Computed values

Within DFT-PBEsol, the (010) facet of Ca₂CuGe₂ (C2/m) (film 8.6 angstroms in thickness) is found to have an E_vac − EF of 3.38 eV.
Within DFT-PBEsol, the (112̄0) facet of Al₂CuNi₂ (P3m1) (film 5.9 angstroms in thickness) is found to have an E_vac − EF of 4.71 eV.